Compound	System	Functional	Remark	Shortest bond length O-Hf [Å]	Longest bond length O-Hf [Å]	Bond length O-Ge (to the adsorbate) [Å]
hydroxylated m-HfO₂(1̄11) slab with 2.3 singly coordinated and 2.3 bridge-bonded OH groups per nm² of surface	surface O atom (bonded to 2 Hf, and to Ge of the adsorbate; 0.7 Å below the adsorbate-free surface's top heavy atom) beside reacted GeCl4 (split into Cl3Ge (on Hf and O) and Cl (on Hf)), coverage 0.76 per nm²	r2SCAN+rVV10	other products may be lower	2.07	2.14	1.82